Relaxed structures from a DFT study of a free-standing (001) film of 6 cation layers cut from monoclinic (P21/c) Hf0.5Zr0.5O2; Hf and Zr in alternate planes, 2×1 cell, bare, doped with 1 La for Hf and 1 interstitial H per 53 Å² cell

They can include metastable forms, forms that only their symmetry keeps from distorting, and reference structures, such as a clean host or a free molecule. Many lattices were held, and may come from another functional. Learned potentials proposed many of the starting structures, and made any amorphous part.

A film (1 H, 11 Hf, 1 La, 48 O and 12 Zr atoms), relaxed in r2SCAN+rVV10:
73
Lattice="10.2174 0 0 0 5.2076 0 0 0 29.5" pbc="T T F"
O 9.196 1.468 7.007
O 6.852 4.331 7.058
O 3.988 4.402 7.101
O 1.056 4.087 7.238
Zr 5.454 3.389 8.005
Hf 8.013 0.353 8.055
Zr 0.084 2.677 8.142
Hf 2.53 4.852 8.344
O 6.669 1.745 8.613
O 1.621 1.483 8.677
O 8.92 3.975 9.158
O 3.853 3.591 9.478
O 3.816 0.939 9.617
O 9.075 1.343 9.679
O 6.31 4.063 9.798
O 1.235 3.829 9.893
Hf 2.588 2.302 10.526
Hf 7.561 2.494 10.474
Zr 4.78 4.97 10.941
Zr 9.93 4.994 10.869
O 6.335 1.161 11.342
O 1.231 1.062 11.388
O 8.341 3.909 11.813
O 3.215 3.855 11.961
O 3.647 1.298 12.207
O 8.749 1.325 12.198
O 5.678 4.146 12.683
O 0.511 4.172 12.67
Hf 7.237 0.246 13.125
Hf 2.106 0.202 13.159
Zr 9.47 2.8 13.52
Zr 4.346 2.819 13.564
O 0.863 1.58 13.986
O 5.963 1.578 13.971
O 7.905 3.931 14.466
O 2.771 3.931 14.551
O 3.222 1.273 14.817
O 8.33 1.274 14.802
O 0.059 3.575 15.363
O 5.159 3.587 15.387
Hf 1.685 2.378 15.795
Hf 6.794 2.38 15.758
Zr 3.906 4.989 16.201
Zr 9.04 4.977 16.157
O 0.452 0.985 16.597
O 5.538 1.003 16.591
O 7.475 3.868 17.087
O 2.353 3.881 17.172
O 7.882 1.313 17.431
O 2.806 1.35 17.461
O 9.867 4.191 17.989
O 4.703 4.279 18.074
Hf 1.28 0.211 18.433
Hf 6.307 0.281 18.411
Zr 8.625 2.803 18.727
Zr 3.455 2.836 18.888
O 10.128 1.476 19.215
O 5.165 1.691 19.284
O 7.115 4.01 19.656
O 1.889 3.928 19.783
O 2.346 1.303 20.079
O 7.519 1.383 20.181
O 9.437 3.553 20.615
O 4.362 3.625 20.757
Hf 6.06 2.682 21.027
Zr 0.787 2.36 21.059
Zr 8.394 5.073 21.277
La 2.974 5 21.826
O 10.014 0.834 21.985
O 5.325 1.164 22.233
O 7.018 4.019 22.269
H 5.872 0.398 22.493
O 1.911 3.139 22.456

A film (1 H, 11 Hf, 1 La, 48 O and 12 Zr atoms), relaxed in r2SCAN+rVV10:
73
Lattice="10.2174 0 0 0 5.2076 0 0 0 29.6" pbc="T T F"
O 9.227 1.472 6.98
O 6.875 4.325 7.057
O 4.015 4.384 7.083
O 1.073 4.1 7.22
Hf 8.05 0.351 8.031
Zr 5.479 3.377 8.002
Zr 0.115 2.677 8.12
Hf 2.559 4.852 8.321
O 1.663 1.493 8.642
O 6.706 1.737 8.595
O 8.942 3.967 9.147
O 3.877 3.596 9.46
O 3.851 0.94 9.593
O 9.114 1.336 9.652
O 6.328 4.038 9.806
O 1.258 3.827 9.871
Hf 2.617 2.303 10.501
Hf 7.6 2.485 10.459
Zr 4.806 4.973 10.928
Zr 9.954 4.988 10.85
O 6.367 1.156 11.319
O 1.261 1.051 11.352
O 8.351 3.914 11.811
O 3.236 3.86 11.937
O 3.675 1.31 12.176
O 8.776 1.337 12.168
O 0.528 4.171 12.651
O 5.669 4.198 12.718
Hf 2.134 0.198 13.123
Hf 7.262 0.261 13.115
Zr 9.474 2.81 13.507
Zr 4.369 2.815 13.554
O 0.875 1.58 13.95
O 6.02 1.636 13.932
O 2.788 3.93 14.521
O 7.902 3.933 14.477
O 3.246 1.258 14.756
O 8.361 1.269 14.773
O 0.062 3.586 15.348
O 5.123 3.506 15.461
Hf 1.69 2.378 15.731
Hf 6.836 2.392 15.759
Zr 3.926 5.012 16.175
Zr 9.045 4.987 16.164
O 5.641 0.898 16.486
O 0.435 1.01 16.597
O 2.346 3.884 17.116
O 7.467 3.912 17.125
O 2.799 1.354 17.319
O 7.952 1.379 17.391
O 9.868 4.194 18.014
O 4.625 4.422 18.192
Hf 6.404 0.245 18.349
Hf 1.276 0.211 18.392
Zr 3.441 2.811 18.73
Zr 8.675 2.789 18.851
O 5.193 1.767 19.02
O 10.212 1.507 19.344
O 6.974 3.885 19.692
O 2.516 1.264 19.837
O 2.028 3.991 19.754
O 7.503 1.227 19.989
O 9.378 3.722 20.737
Hf 5.937 2.368 20.928
O 4.105 3.192 20.957
Zr 3.511 5.162 21.084
La 0.929 2.225 21.379
Zr 7.905 4.836 21.399
O 5.438 0.559 21.612
O 2.187 0.375 22.349
O 7.034 3.313 22.317
O 9.031 1.108 22.396
H 8.464 1.873 22.62

A film (1 H, 11 Hf, 1 La, 48 O and 12 Zr atoms), relaxed in r2SCAN+rVV10:
73
Lattice="10.2174 0 0 0 5.2076 0 0 0 30.4" pbc="T T F"
O 9.195 1.415 7.007
O 3.995 4.349 7.095
O 6.859 4.283 7.051
O 1.064 4.03 7.23
Zr 5.461 3.34 7.999
Hf 8.012 0.302 8.059
Zr 0.088 2.625 8.136
Hf 2.535 4.799 8.337
O 6.671 1.698 8.618
O 1.622 1.428 8.675
O 8.93 3.927 9.155
O 3.864 3.541 9.471
O 3.821 0.889 9.607
O 9.076 1.298 9.681
O 6.323 4.027 9.788
O 1.246 3.782 9.884
Hf 2.596 2.253 10.519
Hf 7.565 2.45 10.476
Zr 4.789 4.924 10.933
Zr 9.94 4.948 10.862
O 1.236 1.018 11.386
O 6.334 1.125 11.354
O 8.353 3.864 11.812
O 3.23 3.808 11.95
O 3.656 1.249 12.197
O 8.751 1.277 12.197
O 0.53 4.109 12.648
O 5.7 4.086 12.663
Hf 2.116 0.149 13.148
Hf 7.241 0.201 13.129
Zr 9.473 2.759 13.513
Zr 4.365 2.769 13.555
O 0.851 1.509 13.989
O 5.961 1.51 14.004
O 2.793 3.877 14.532
O 7.914 3.884 14.471
O 3.227 1.221 14.797
O 8.331 1.233 14.798
O 0.085 3.564 15.33
O 5.191 3.571 15.36
Hf 1.683 2.329 15.766
Hf 6.81 2.345 15.776
Zr 3.921 4.943 16.191
Zr 9.059 4.945 16.156
O 0.405 1.004 16.635
O 5.518 1.011 16.652
O 2.362 3.827 17.128
O 7.483 3.874 17.104
O 2.778 1.279 17.404
O 7.906 1.307 17.412
O 4.764 4.136 18.032
O 9.905 4.117 17.973
Hf 1.248 0.192 18.444
Hf 6.401 0.165 18.372
Zr 3.429 2.775 18.788
Zr 8.686 2.751 18.826
O 4.935 1.292 19.39
O 10.12 1.39 19.367
O 7.004 3.833 19.669
O 2.149 4.066 19.747
O 7.456 1.215 20.033
O 2.386 1.352 19.98
O 9.411 3.628 20.629
O 4.342 3.415 20.784
Zr 3.791 0.139 20.912
Hf 6.074 2.428 21.06
Zr 8.098 4.896 21.416
La 0.73 2.144 21.491
O 5.386 0.776 21.948
O 9.397 0.787 22.34
O 7.072 3.485 22.369
O 2.495 0.459 22.506
H 2.864 0.428 23.393

A film (1 H, 11 Hf, 1 La, 48 O and 12 Zr atoms), relaxed in r2SCAN+rVV10:
73
Lattice="10.2174 0 0 0 5.2076 0 0 0 29.5" pbc="T T F"
O 9.141 1.474 7.012
O 6.809 4.343 7.046
O 3.944 4.414 7.085
O 1.011 4.087 7.224
Zr 5.408 3.402 7.991
Hf 7.957 0.361 8.062
Zr 0.035 2.686 8.137
Hf 2.483 4.859 8.328
O 6.613 1.757 8.62
O 1.571 1.488 8.665
O 8.877 3.988 9.155
O 3.813 3.598 9.459
O 3.77 0.947 9.599
O 9.019 1.358 9.687
O 6.272 4.091 9.78
O 1.192 3.839 9.878
Hf 2.546 2.312 10.51
Hf 7.505 2.509 10.476
Zr 4.737 4.984 10.926
Zr 9.885 5.001 10.861
O 1.183 1.074 11.372
O 6.279 1.186 11.362
O 8.3 3.915 11.811
O 3.182 3.869 11.932
O 3.606 1.315 12.188
O 8.695 1.323 12.207
O 0.478 4.161 12.646
O 5.652 4.135 12.652
Hf 2.068 0.207 13.133
Hf 7.181 0.252 13.134
Zr 9.429 2.805 13.507
Zr 4.307 2.837 13.555
O 0.794 1.549 13.978
O 5.893 1.551 14.027
O 2.753 3.949 14.499
O 7.864 3.93 14.468
O 3.179 1.307 14.782
O 8.268 1.265 14.815
O 0.014 3.573 15.339
O 5.173 3.676 15.364
Hf 1.607 2.338 15.791
Hf 6.765 2.41 15.767
Zr 3.847 5.028 16.16
Zr 9.023 4.983 16.15
O 0.331 0.978 16.615
O 5.426 1.255 16.742
O 2.358 3.817 17.051
O 7.436 3.88 17.14
O 2.632 1.17 17.336
O 7.936 1.335 17.481
O 9.88 4.054 17.982
O 4.675 4.541 18.076
Hf 6.437 0.164 18.343
Zr 1.277 0.053 18.469
La 3.823 2.546 18.754
Zr 8.683 2.789 18.875
O 10.207 1.441 19.305
O 5.928 1.677 19.572
O 2.028 3.81 19.808
O 7.507 4.338 19.771
O 2.427 1.069 20.214
O 9.646 3.442 20.76
O 4.631 3.679 20.837
O 7.836 1.555 21.112
Hf 1.01 2.262 21.136
Hf 5.896 2.34 21.522
Zr 3.162 4.788 21.484
H 8.479 2.06 21.641
Zr 8.531 4.827 21.586
O 10.19 0.827 22.09
O 4.603 1.005 22.155
O 2.077 3.418 22.4
O 7.186 3.698 22.488

A film (1 H, 11 Hf, 1 La, 48 O and 12 Zr atoms), relaxed in r2SCAN+rVV10:
73
Lattice="10.2174 0 0 0 5.2076 0 0 0 29.4" pbc="T T F"
O 9.125 1.539 6.992
O 6.797 4.421 7.003
O 3.936 4.533 7.081
O 1.028 4.121 7.205
Hf 7.926 0.437 8.04
Zr 5.393 3.493 7.957
Zr 0.009 2.752 8.121
Hf 2.463 4.927 8.328
O 6.586 1.845 8.593
O 1.502 1.524 8.717
O 8.872 4.074 9.109
O 3.79 3.654 9.445
O 3.724 1.015 9.611
O 8.984 1.44 9.665
O 6.259 4.197 9.729
O 1.182 3.92 9.871
Hf 7.476 2.596 10.448
Hf 2.511 2.38 10.525
Zr 9.886 5.091 10.832
Zr 4.713 5.044 10.909
O 6.241 1.272 11.332
O 1.139 1.191 11.451
O 8.313 4.009 11.74
O 3.176 3.924 11.932
O 3.569 1.349 12.211
O 8.675 1.419 12.172
O 5.681 4.145 12.574
O 0.497 4.202 12.605
Hf 7.18 0.32 13.074
Hf 2.035 0.266 13.181
Zr 4.326 2.881 13.514
Zr 9.432 2.878 13.486
O 5.835 1.527 14.018
O 0.726 1.536 14.119
O 7.956 4.079 14.357
O 2.771 3.96 14.501
O 3.14 1.332 14.847
O 8.233 1.406 14.757
O 5.206 3.721 15.258
O 0.111 3.752 15.28
Hf 6.64 2.333 15.802
Hf 1.668 2.502 15.801
Zr 9.015 5.1 16.028
Zr 3.92 5.025 16.194
O 5.357 1.144 16.764
O 0.224 1.433 16.857
O 7.684 3.749 16.917
O 2.252 4.067 17.061
O 7.868 1.211 17.304
O 2.711 1.401 17.552
O 4.738 3.93 17.853
O 9.903 4.373 17.956
Zr 9.096 2.56 18.197
Hf 1.324 0.215 18.555
La 6.481 5.128 18.758
Zr 3.653 2.686 18.928
O 0.03 1.575 19.496
O 7.497 2.932 19.607
O 4.967 1.375 19.707
O 2.178 3.933 19.703
O 2.352 1.267 20.341
H 8.11 3.064 20.364
O 4.759 3.747 20.646
O 9.701 3.896 20.864
O 7.313 0.706 21.011
Hf 0.909 2.513 21.266
Hf 5.955 2.221 21.424
Zr 3.397 5.019 21.42
Zr 8.63 4.972 22.061
O 2.154 3.749 22.309
O 4.632 1.095 22.385
O 10.068 1.246 22.367
O 7.279 3.427 22.408

A film (1 H, 11 Hf, 1 La, 48 O and 12 Zr atoms), relaxed in r2SCAN+rVV10:
73
Lattice="10.2174 0 0 0 5.2076 0 0 0 29.5" pbc="T T F"
O 9.222 1.48 7.014
O 6.889 4.348 7.048
O 4.027 4.44 7.107
O 1.102 4.084 7.236
Zr 5.489 3.414 8
Hf 8.034 0.37 8.062
Zr 0.111 2.69 8.146
Hf 2.56 4.865 8.349
O 6.691 1.766 8.625
O 1.632 1.484 8.702
O 8.959 4.001 9.152
O 3.886 3.598 9.476
O 3.834 0.951 9.631
O 9.096 1.369 9.683
O 6.348 4.101 9.784
O 1.273 3.851 9.897
Hf 2.618 2.319 10.54
Hf 7.583 2.515 10.483
Zr 4.806 4.976 10.942
Zr 9.97 5.022 10.862
O 1.253 1.1 11.42
O 6.345 1.19 11.361
O 8.391 3.938 11.798
O 3.258 3.862 11.967
O 3.677 1.297 12.228
O 8.763 1.352 12.186
O 5.743 4.109 12.637
O 0.564 4.175 12.652
Hf 7.262 0.256 13.113
Hf 2.135 0.219 13.177
Zr 9.514 2.824 13.504
Zr 4.409 2.82 13.569
O 5.976 1.529 14.034
O 0.858 1.557 14.024
O 7.931 3.928 14.438
O 2.819 3.911 14.539
O 8.373 1.288 14.762
O 3.217 1.268 14.861
O 0.087 3.623 15.34
O 5.246 3.669 15.327
Hf 6.923 2.433 15.745
Hf 1.67 2.397 15.82
Zr 3.836 4.898 16.205
Zr 9.081 5.048 16.171
O 0.428 1.108 16.717
O 5.384 1.235 16.701
H 4.814 1.98 16.952
O 7.608 3.867 17.034
O 2.232 3.955 17.097
O 7.952 1.345 17.355
O 2.813 1.344 17.568
O 4.675 3.909 17.86
O 9.861 4.311 18.043
Hf 1.252 0.255 18.533
Zr 8.743 2.777 18.701
La 6.359 0.021 18.8
Zr 3.507 2.766 19.028
O 10.175 1.567 19.424
O 4.82 1.421 19.709
O 7.064 3.113 19.657
O 2.04 3.999 19.748
O 2.257 1.341 20.348
O 4.592 3.811 20.683
O 9.535 3.805 20.701
O 7.279 0.821 20.943
Hf 0.813 2.545 21.257
Hf 5.941 2.371 21.386
Zr 3.294 5.117 21.476
Zr 8.535 4.957 21.941
O 4.581 1.171 22.341
O 9.985 1.209 22.3
O 1.991 3.811 22.321
O 7.172 3.548 22.486

A film (1 H, 11 Hf, 1 La, 48 O and 12 Zr atoms), relaxed in r2SCAN+rVV10:
73
Lattice="10.2174 0 0 0 5.2076 0 0 0 29.5" pbc="T T F"
O 6.714 4.408 7.015
O 3.782 4.502 7.105
O 8.965 1.384 7.268
O 0.908 3.898 7.357
Zr 5.28 3.458 7.881
Hf 7.701 0.327 8.306
Zr 10.068 2.6 8.341
Hf 2.33 4.789 8.411
O 6.409 1.85 8.696
O 1.316 1.322 8.897
O 8.747 3.969 9.294
O 3.716 3.531 9.468
O 3.617 0.905 9.634
O 6.174 4.291 9.584
O 8.75 1.315 10.017
O 1.104 3.749 10.017
Hf 2.47 2.264 10.619
Hf 7.16 2.65 10.575
Zr 4.658 4.971 10.897
Zr 9.844 4.936 10.954
O 6.251 1.053 11.367
O 1.223 0.982 11.54
O 8.473 3.559 11.928
O 3.151 3.841 12.03
O 5.704 3.569 12.124
O 3.668 1.232 12.296
O 9.066 0.951 12.656
O 0.533 4.149 12.846
Hf 2.151 0.131 13.28
H 9.621 0.406 13.251
La 6.966 5.162 13.409
Zr 4.37 2.757 13.613
Zr 9.596 2.755 13.758
O 0.962 1.514 14.205
O 6.001 1.793 14.234
O 2.927 3.918 14.655
O 8.187 3.81 14.81
O 3.353 1.298 14.948
O 8.424 1.29 15.178
O 5.449 3.966 15.201
O 0.306 3.645 15.522
Hf 1.834 2.392 15.973
Hf 6.926 2.454 15.987
Zr 4.095 5.033 16.311
Zr 9.211 4.992 16.387
O 0.594 1.041 16.832
O 5.636 1.134 16.838
O 2.574 3.89 17.268
O 7.63 3.928 17.331
O 2.953 1.333 17.66
O 8.023 1.354 17.753
O 4.986 4.158 18.05
O 10.04 4.221 18.205
Hf 1.405 0.26 18.639
Hf 6.501 0.252 18.635
Zr 3.697 2.848 18.946
Zr 8.773 2.849 19.016
O 0.173 1.625 19.474
O 5.259 1.59 19.491
O 2.217 3.985 19.851
O 7.304 4.017 19.906
O 2.509 1.312 20.41
O 7.615 1.341 20.481
O 4.633 3.745 20.737
O 9.707 3.703 20.834
Hf 0.962 2.434 21.329
Hf 6.057 2.452 21.343
Zr 3.363 5.003 21.561
Zr 8.454 5.002 21.611
O 4.872 1.099 22.203
O 10.02 1.07 22.2
O 2.145 3.697 22.438
O 7.205 3.715 22.485

A film (1 H, 11 Hf, 1 La, 48 O and 12 Zr atoms), relaxed in r2SCAN+rVV10:
73
Lattice="10.2174 0 0 0 5.2076 0 0 0 29.5" pbc="T T F"
O 6.671 4.534 6.991
O 3.722 4.602 7.141
O 8.949 1.519 7.217
O 0.847 4.037 7.354
Zr 5.248 3.594 7.882
Hf 7.686 0.465 8.251
Zr 10.041 2.715 8.335
Hf 2.266 4.877 8.454
O 6.39 1.983 8.648
O 1.291 1.435 8.901
O 8.683 4.079 9.283
O 3.685 3.575 9.496
O 6.137 4.439 9.592
O 3.558 0.936 9.711
O 8.722 1.449 9.925
O 1.074 3.839 10.015
Hf 7.259 2.847 10.455
Hf 2.392 2.325 10.633
Zr 4.544 4.916 10.946
Zr 9.778 5.091 11.093
O 6.196 1.163 11.331
O 1.216 1.037 11.614
H 5.773 1.824 11.916
O 8.431 3.694 11.886
O 5.701 3.544 12.101
O 3.127 3.765 12.077
O 3.704 1.136 12.393
O 8.924 1.086 12.545
O 0.536 4.069 12.81
Hf 2.079 0.079 13.327
La 7.084 5.133 13.443
Zr 9.596 2.619 13.711
Zr 4.329 2.736 13.733
O 6.003 1.761 14.207
O 0.974 1.469 14.272
O 2.91 3.944 14.716
O 8.193 3.698 14.804
O 3.367 1.334 15.046
O 8.409 1.2 15.197
O 5.432 3.907 15.25
O 0.314 3.611 15.538
Hf 1.806 2.366 16.047
Hf 6.938 2.407 16.001
Zr 9.232 4.923 16.392
Zr 4.088 5.01 16.365
O 0.581 1.003 16.887
O 5.64 1.094 16.855
O 2.573 3.856 17.325
O 7.631 3.891 17.335
O 2.942 1.292 17.729
O 8.021 1.325 17.776
O 4.98 4.135 18.095
O 10.047 4.163 18.228
Hf 1.395 0.216 18.694
Hf 6.509 0.22 18.659
Zr 3.696 2.816 18.994
Zr 8.774 2.806 19.044
O 0.163 1.576 19.528
O 5.266 1.559 19.517
O 2.212 3.944 19.905
O 7.307 3.981 19.926
O 2.504 1.273 20.469
O 7.617 1.304 20.507
O 4.629 3.704 20.783
O 9.712 3.674 20.863
Hf 0.959 2.4 21.378
Hf 6.06 2.413 21.374
Zr 3.362 4.964 21.612
Zr 8.457 4.969 21.641
O 10.009 1.04 22.248
O 4.881 1.059 22.238
O 2.14 3.662 22.491
O 7.208 3.678 22.509

A film (1 H, 11 Hf, 1 La, 48 O and 12 Zr atoms), relaxed in r2SCAN+rVV10:
73
Lattice="10.2174 0 0 0 5.2076 0 0 0 29.5" pbc="T T F"
O 6.322 4.752 7.014
O 3.374 4.796 7.144
O 8.62 1.711 7.251
O 0.529 4.147 7.387
Zr 4.898 3.81 7.901
Hf 7.319 0.697 8.275
Zr 9.705 2.873 8.4
Hf 1.932 5.032 8.474
O 6.051 2.224 8.651
O 0.893 1.539 8.996
O 8.357 4.305 9.32
O 3.316 3.741 9.518
O 5.775 4.67 9.617
O 3.222 1.11 9.715
O 8.307 1.648 9.959
O 0.761 4.047 10.055
Hf 6.93 3.134 10.476
Hf 2.043 2.429 10.72
Zr 4.153 5.084 10.995
Zr 9.486 0.032 11.055
O 5.675 1.657 11.349
O 0.399 1.653 11.645
H 6.386 1.091 11.697
O 8.232 3.713 11.941
O 2.932 3.772 12.068
O 3.003 1.091 12.281
O 5.758 4.327 12.275
O 8.307 1.008 12.547
O 0.312 4.282 12.745
Zr 9.601 2.451 13.383
La 4.531 2.518 13.504
Hf 7.224 4.922 13.7
Zr 1.929 5.042 13.696
O 0.975 1.58 14.277
O 6.203 1.282 14.356
O 8.392 3.58 14.679
O 3.179 3.833 14.808
O 8.563 1.026 15.108
O 3.305 1.124 15.154
O 5.865 3.856 15.246
O 0.726 3.961 15.353
Hf 7.16 2.285 16.005
Hf 1.97 2.409 16.058
Zr 4.356 4.939 16.321
Zr 9.492 4.915 16.377
O 5.797 1.111 16.935
O 0.686 1.135 16.958
O 7.948 3.793 17.275
O 2.826 3.855 17.336
O 8.224 1.247 17.743
O 3.124 1.286 17.766
O 0.152 4.061 18.134
O 5.249 4.062 18.069
Hf 1.638 0.192 18.7
Hf 6.715 0.18 18.677
Zr 3.937 2.78 18.988
Zr 9.042 2.757 18.989
O 0.352 1.474 19.581
O 5.466 1.484 19.563
O 2.471 3.922 19.901
O 7.582 3.926 19.867
O 2.718 1.243 20.497
O 7.831 1.253 20.481
O 4.892 3.683 20.776
O 9.984 3.66 20.795
Hf 1.18 2.361 21.392
Hf 6.292 2.365 21.377
Zr 3.605 4.93 21.611
Zr 8.714 4.937 21.596
O 5.11 1.034 22.263
O 10.216 1.024 22.273
O 2.37 3.638 22.486
O 7.468 3.653 22.467

A film (1 H, 11 Hf, 1 La, 48 O and 12 Zr atoms), relaxed in r2SCAN+rVV10:
73
Lattice="10.2174 0 0 0 5.2076 0 0 0 29.5" pbc="T T F"
O 6.681 4.528 6.984
O 3.768 4.611 7.073
O 8.922 1.53 7.206
O 0.915 3.985 7.292
Zr 5.254 3.582 7.868
Hf 7.68 0.458 8.252
Zr 10.044 2.727 8.292
Hf 2.305 4.887 8.376
O 6.373 1.967 8.713
O 1.249 1.394 8.887
O 8.738 4.118 9.221
O 3.693 3.633 9.432
O 3.601 1.012 9.594
O 6.158 4.427 9.58
O 8.713 1.474 9.931
O 1.087 3.864 9.957
Hf 7.187 2.784 10.524
Hf 2.408 2.334 10.588
Zr 4.58 5.038 10.889
Zr 9.851 5.118 10.928
O 6.194 1.3 11.536
O 1.088 1.16 11.561
O 8.447 3.813 11.839
O 3.17 3.822 11.93
O 3.495 1.118 12.198
O 5.942 3.966 12.159
O 8.831 1.141 12.523
O 0.535 4.119 12.729
Hf 7.253 0.08 13.042
Zr 2.056 0.088 13.314
La 4.572 2.627 13.533
Zr 9.53 2.745 13.634
O 0.955 1.578 14.169
O 6.223 1.171 14.359
O 7.968 3.927 14.533
O 2.894 3.944 14.776
O 3.269 1.243 15.1
O 8.636 1.398 15.22
O 0.202 3.65 15.448
H 6.128 4.531 15.361
O 5.52 3.789 15.538
Hf 1.764 2.395 15.944
Hf 7.015 2.245 16.053
Zr 9.215 4.971 16.343
Zr 3.912 5.014 16.428
O 0.591 0.997 16.859
O 5.611 1.039 16.882
O 7.66 3.826 17.275
O 2.466 3.818 17.362
O 2.926 1.252 17.762
O 7.983 1.268 17.762
O 4.873 4.15 18.184
O 10.003 4.182 18.195
Hf 1.341 0.212 18.695
Hf 6.423 0.203 18.683
Zr 3.623 2.798 19.034
Zr 8.741 2.819 19.009
O 0.117 1.586 19.51
O 5.212 1.554 19.539
O 7.251 3.945 19.897
O 2.149 3.952 19.936
O 2.449 1.279 20.496
O 7.556 1.274 20.492
O 4.558 3.674 20.838
O 9.662 3.681 20.826
Hf 0.9 2.407 21.379
Hf 6.009 2.392 21.385
Zr 3.297 4.954 21.639
Zr 8.406 4.962 21.626
O 9.945 1.041 22.237
O 4.834 1.037 22.253
O 2.06 3.661 22.516
O 7.17 3.665 22.497
